Simulation summary

[HSE06] Rb2AlF5 in P4/mmm: theoretical minimum vertical gap between the valence and conduction bands = 8.37 eV
[HSE06] Zn3NiSn4P16O48 in P1: theoretical minimum vertical gap between the valence and conduction bands = 4.23 eV
[HSE06] rhombohedral LiPbI₃ in R3̄: theoretical minimum vertical gap between the valence and conduction bands = 3.61 eV, theoretical band-gap energy (incl. SOC) = 2.65 eV
[HSE06] triclinic Ta₂Sb₄O₁₁ in P1̄: theoretical minimum vertical gap between the valence and conduction bands = 3.86 eV
[HSE06] trigonal CaSb₄Te₇ in P3̄m1: theoretical minimum vertical gap between the valence and conduction bands = 0.76 eV, theoretical band-gap energy (incl. SOC) = 0.35 eV
[HSE06+D3] tetragonal Li₂CaGeO₄ in I4̄2m: theoretical minimum vertical gap between the valence and conduction bands = 6.48 eV, theoretical band-gap energy (incl. SOC) = 6.41 eV, theoretical density = 3.81 g/cm³, energy above the convex hull of competing phases = -21 meV per atom
[HSE06+D3] PdAsS in Pbcn: theoretical minimum vertical gap between the valence and conduction bands = 1.60 eV, theoretical band-gap energy (incl. SOC) = 1.49 eV, theoretical density = 6.29 g/cm³, energy above the convex hull of competing phases = -13 meV per atom
[HSE06] orthorhombic CaNb₂O₄ in Pbcm: theoretical minimum vertical gap between the valence and conduction bands = 2.35 eV, theoretical band-gap energy (incl. SOC) = 2.08 eV
[HSE06] ScSI in Pmmn: theoretical minimum vertical gap between the valence and conduction bands = 2.66 eV, theoretical band-gap energy (incl. SOC) = 2.35 eV
[r²SCANh] monoclinic Y₄GeTe₄ in C2/m: theoretical minimum vertical gap between the valence and conduction bands = 1.19 eV, theoretical band-gap energy (incl. SOC) = 0.31 eV, theoretical density = 5.46 g/cm³, energy above the convex hull of competing phases = -7 meV per atom
[HSE06] monoclinic LaYO₂(O₂) in Cm: theoretical minimum vertical gap between the valence and conduction bands = 5.55 eV, theoretical band-gap energy (incl. SOC) = 5.41 eV, theoretical density = 5.75 g/cm³, energy above the convex hull of competing phases = 43 meV per atom
[HSE06] cubic ZnMn₃Te₄ in P4̄3m: theoretical minimum vertical gap between the valence and conduction bands = 2.45 eV